[optB88-vdW//rev-vdW-DF2] I adatoms on the Si-terminated (011) surface of PtSi (axes b < a < c), supercell area of 1.58 nm² (remark: not checked against measurements; lies above a mixture of thinner and denser layers in rev-vdW-DF2): adlayer formation energy per adsorbate at 8.9/nm², with gas-phase I2 as the reference state = -0.90 eV
[rev-vdW-DF2] Al-terminated Al3Ta(110) with an adlayer of NH, supercell area of 1.4 nm² (remark: not checked against measurements; the surface itself rearranges): average formation energy per adsorbed species at 10.8 per square nanometre, relative to NH3 and H2 in the gas phase = -0.68 eV, average formation energy per adsorbed species at 12.9 per square nanometre, relative to NH3 and H2 in the gas phase = -0.61 eV, average formation energy per adsorbed species at 15.1 per square nanometre, relative to NH3 and H2 in the gas phase = -0.56 eV
[RPBE//rev-vdW-DF2] ethylcyclopentadienyl (EtCp) adlayer on Rh(211), supercell area of 1.78 nm² (remark: not checked against measurements; at best metastable in rev-vdW-DF2; a forced packing, past saturation): average formation energy per adsorbed species at 4.5 per square nanometre, relative to CH4 and H2 in the gas phase = 8.93 eV
[RPBE//rev-vdW-DF2] OH on CoSi2(110) with mixed Co/Si termination, supercell area of 1.21 nm² (remark: not checked against measurements; the surface itself rearranges; at best metastable in rev-vdW-DF2; may be far too high, as forms that rebuild the surface were set aside): average formation energy per adsorbed species at 14.8 per square nanometre, relative to H2O and H2 in the gas phase = -0.20 eV
[optB88-vdW//rev-vdW-DF2] atomic O overlayer on the Al-Rh co-terminated (110) face of RhAl, supercell area of 1.01 nm² (remark: not checked against measurements): adlayer formation energy per adsorbate at 1.0/nm², with gas-phase O2 as the reference state = -3.11 eV, adlayer formation energy per adsorbate at 4.0/nm², with gas-phase O2 as the reference state = -3.32 eV, adlayer formation energy per adsorbate at 5.9/nm², with gas-phase O2 as the reference state = -3.23 eV, adlayer formation energy per adsorbate at 7.9/nm², with gas-phase O2 as the reference state = -3.19 eV
[optB88-vdW//rev-vdW-DF2] atomic Br adlayer on Al-terminated Al3Ti(110), supercell area of 1.4 nm² (remark: not checked against measurements): adlayer formation energy per adsorbate at 0.7/nm², with gas-phase Br2 as the reference state = -2.02 eV, adlayer formation energy per adsorbate at 2.9/nm², with gas-phase Br2 as the reference state = -2.03 eV, adlayer formation energy per adsorbate at 4.3/nm², with gas-phase Br2 as the reference state = -2.03 eV
[rev-vdW-DF2] P* adlayer on a tetragonal MoSi2(110) slab (Mo/Si termination), supercell area of 1.25 nm² (remark: not checked against measurements): average formation energy per adsorbed species at 0.8 per square nanometre, relative to PH3 and H2 in the gas phase = -1.73 eV, average formation energy per adsorbed species at 2.4 per square nanometre, relative to PH3 and H2 in the gas phase = -1.59 eV, average formation energy per adsorbed species at 5.6 per square nanometre, relative to PH3 and H2 in the gas phase = -1.30 eV, average formation energy per adsorbed species at 8.0 per square nanometre, relative to PH3 and H2 in the gas phase = -1.04 eV, average formation energy per adsorbed species at 11.2 per square nanometre, relative to PH3 and H2 in the gas phase = -0.85 eV, average formation energy per adsorbed species at 13.6 per square nanometre, relative to PH3 and H2 in the gas phase = -0.68 eV
[optB88-vdW//rev-vdW-DF2] atomic P adlayer on Si-terminated Mo3Si(110), supercell area of 1.35 nm² (remark: not checked against measurements; at best metastable in rev-vdW-DF2): average formation energy per adsorbed species at 17.7 per square nanometre, relative to PH3 and H2 in the gas phase = -0.24 eV, average formation energy per adsorbed species at 18.5 per square nanometre, relative to PH3 and H2 in the gas phase = -0.19 eV